First-principles data

At the SCAN level, TiSiC$_{2}$ in P6$_{3}$mc (biaxially strained by +1.6% in the (11$\bar{2}$0) plane, cell otherwise fixed) shows a mean electron mass of 0.72 m_e. At the DFT (LDA) level, ordered GaP$_{0.75}$As$_{0.25}$ in Pmm2 shows a mean electron mass of 0.34 m_e. According to DFT (PBE), ordered Ga$_{0.75}$Al$_{0.25}$P in Amm2 (-2% (001) biaxial strain) has a mean electron mass of 0.40 m_e. At the DFT (PBE) level, ordered Hf$_{0.5}$Zr$_{0.5}$GeO$_{4}$ in I$\bar{4}$ shows a mean electron mass of 0.78 m_e. At the r2SCAN+rVV10 level, ScBiSe2Te in R3m shows a mean electron mass of 0.71 m_e. At the DFT (PBEsol) level, AlIn$_{2}$P$_{2}$As in P3m1 shows a mean electron mass of 0.06 m_e. According to DFT (r2SCAN), LuNbO4 in P-4m2 (at 4 GPa) (remark: doubtful) has a mean electron mass of 0.67 m_e. According to DFT (PBEsol), ordered MoS$_{0.5}$Se$_{1.5}$ in P$\bar{6}$m2 has a mean electron mass of 0.67 m_e.